Computed values

Ti6GaSn (Pm-3) was studied in r²SCAN, where its sizes of spin moments (with spin-orbit coupling, Ti) equals 0.78 μB and its net spin moment (with spin-orbit coupling) equals 6.85 μB per formula unit. Y3Fe2Sn4 (P-1) was studied in r²SCAN, where its sizes of spin moments (with spin-orbit coupling, Fe) equals 2.72 μB. NpMgPd6 (P4/mmm) was studied in r²SCAN, where its sizes of spin moments (with spin-orbit coupling, Np) equals 2.77 μB. Within r2SCAN+U, RaAc2Mn2O7 (I4/mmm) is found to have a sizes of spin moments (with spin-orbit coupling, Mn) of 3.56 μB and a net spin moment (with spin-orbit coupling) of 8.00 μB per formula unit. Tl6NpCl12 (P-1) was studied in r2SCAN+U, where its sizes of spin moments (with spin-orbit coupling, Np) equals 2.73 μB. Ti3TeI4Br3 (P3m1) was studied in r2SCAN+U+rVV10, where its sizes of spin moments (with spin-orbit coupling, Ti) equals 0.90 μB. Within r²SCAN, PdRhIrO6 (P-31c) is found to have a sizes of spin moments (with spin-orbit coupling, Pd) of 0.21 μB, a sizes of spin moments (with spin-orbit coupling, Rh) of 0.34 μB, a sizes of spin moments (with spin-orbit coupling, Ir) of 0.55 μB, a sizes of spin moments (with spin-orbit coupling, O) of 0.14 μB and a net spin moment (with spin-orbit coupling) of 1.83 μB per formula unit. Within r²SCAN, CsCuPu2S4 (Cmcm) is found to have a sizes of spin moments (with spin-orbit coupling, Pu) of 4.53 μB and a net spin moment (with spin-orbit coupling) of 9.68 μB per formula unit. Within r2SCAN+U, MnTaV2O8 (Cmmm) is found to have a sizes of spin moments (with spin-orbit coupling, Mn) of 3.42 μB, a sizes of spin moments (with spin-orbit coupling, V) of 0.89 μB and a net spin moment (with spin-orbit coupling) of 6.00 μB per formula unit. CsPuBr2Cl6 (P-1) was studied in r2SCAN+U, where its sizes of spin moments (with spin-orbit coupling, Pu) equals 3.07 μB and its net spin moment (with spin-orbit coupling) equals 2.87 μB per formula unit. SrBiCoRuO6 (Pc) was studied in r2SCAN+U, where its sizes of spin moments (with spin-orbit coupling, Co) equals 2.59 μB and its sizes of spin moments (with spin-orbit coupling, Ru) equals 1.44 μB. Within r²SCAN, W2Mn3Si (R-3m) is found to have a sizes of spin moments (with spin-orbit coupling, Mn) of 1.93 μB. Na2PaPo3 (C2/m) was studied in r2SCAN+rVV10, where its sizes of spin moments (with spin-orbit coupling, Pa) equals 1.04 μB. C12H18Au2CuN6 (P2_1) was studied in r2SCAN+rVV10, where its sizes of spin moments (with spin-orbit coupling, Cu) equals 0.62 μB. Within r2SCAN+rVV10, Fr3TcO4 (Pmn2_1) is found to have a sizes of spin moments (with spin-orbit coupling, Tc) of 0.89 μB. CdFeSnO4 (Imma) was studied in r2SCAN+U, where its sizes of spin moments (with spin-orbit coupling, Fe) equals 3.48 μB.